Simulation summary

Q: What does r2SCAN+rVV10 give for In2SiF6 [Fmmm]?
A: The maximum phonon wavenumber is 822 cm^-1, the frequency of the highest longitudinal optical (LO) mode at the Γ point is 822 cm^-1, the phonon band center is 297 cm^-1, the first-moment Debye temperature is 570 K, the largest gap in the phonon spectrum is 132 cm^-1 and the vibrational zero-point energy is 55.3 meV/atom.

Task: estimate the r2SCAN result for YVOSe₂ [C2/m] (remark: may be too low, without LO-TO splitting).
Answer: maximum phonon wavenumber 506 cm^-1

Q: What does r2SCAN+U give for Na₃Co(CO₃)₂Cl [Fd3̄]?
A: The maximum phonon wavenumber is 1546 cm^-1, the phonon band center is 457 cm^-1, the first-moment Debye temperature is 877 K, the largest gap in the phonon spectrum is 348 cm^-1, the vibrational zero-point energy is 85.1 meV/atom and the specific isochoric heat capacity cv at T = 298 K is 0.808 kJ/(kg K).

Q: What does r2SCAN+U give for FeAl₂TeO₈ [Cmmm]?
A: The maximum phonon wavenumber is 857 cm^-1, the phonon band center is 466 cm^-1, the first-moment Debye temperature is 895 K, the largest gap in the phonon spectrum is 0 cm^-1, the vibrational zero-point energy is 86.8 meV/atom and the specific isochoric heat capacity cv at T = 298 K is 0.542 kJ/(kg K).

Task: estimate the r2SCAN result for YbHCl [P4/nmm].
Answer: maximum phonon wavenumber 1104 cm^-1, frequency of the highest longitudinal optical (LO) mode at the Γ point 1101 cm^-1, phonon band center 412 cm^-1, first-moment Debye temperature 790 K, largest gap in the phonon spectrum 641 cm^-1 and vibrational zero-point energy 76.6 meV/atom

Task: estimate the r2SCAN result for florenskyite (TiFeP).
Answer: maximum phonon wavenumber 428 cm^-1, phonon band center 265 cm^-1, first-moment Debye temperature 508 K, largest gap in the phonon spectrum 61 cm^-1, vibrational zero-point energy 49.2 meV/atom and specific isochoric heat capacity cv at T = 298 K 0.480 kJ/(kg K)

Task: estimate the r2SCAN+U result for LiMnO(PO4) [P-1].
Answer: maximum phonon wavenumber 1171 cm^-1, frequency of the highest longitudinal optical (LO) mode at the Γ point 1142 cm^-1, phonon band center 483 cm^-1, first-moment Debye temperature 926 K, largest gap in the phonon spectrum 143 cm^-1 and vibrational zero-point energy 89.8 meV/atom

Q: What does r2SCAN+U give for NiSbF₅ [P1̄]?
A: The maximum phonon wavenumber is 562 cm^-1, the frequency of the highest longitudinal optical (LO) mode at the Γ point is 562 cm^-1, the phonon band center is 260 cm^-1, the first-moment Debye temperature is 500 K, the largest gap in the phonon spectrum is 0 cm^-1 and the vibrational zero-point energy is 48.4 meV/atom.

Task: estimate the r2SCAN+rVV10 result for La3In5S12 [Ia-3d].
Answer: maximum phonon wavenumber 374 cm^-1, phonon band center 185 cm^-1, first-moment Debye temperature 355 K, largest gap in the phonon spectrum 10 cm^-1, vibrational zero-point energy 34.4 meV/atom and specific isochoric heat capacity cv at T = 298 K 0.335 kJ/(kg K)

Task: estimate the r2SCAN result for B2 YbCd.
Answer: maximum phonon wavenumber 109 cm^-1, phonon band center 77 cm^-1, first-moment Debye temperature 148 K, largest gap in the phonon spectrum 0 cm^-1, vibrational zero-point energy 14.3 meV/atom and specific isochoric heat capacity cv at T = 298 K 0.173 kJ/(kg K)

Task: estimate the r2SCAN result for EuZn₂As₂ [P3̄m1] (remark: may be too low, without LO-TO splitting).
Answer: maximum phonon wavenumber 211 cm^-1

Task: estimate the r2SCAN result for lithium zinc germanate [Pc].
Answer: maximum phonon wavenumber 814 cm^-1, frequency of the highest longitudinal optical (LO) mode at the Γ point 814 cm^-1, phonon band center 401 cm^-1, first-moment Debye temperature 769 K, largest gap in the phonon spectrum 123 cm^-1 and vibrational zero-point energy 74.5 meV/atom